First-principles data

MgCd2Zn3S6 (space group P31m), (10-10) surface plane, slab thickness = 17.6 Å | MACE-MPA-0 (machine-learned potential) | specific surface energy: 0.29 J m⁻²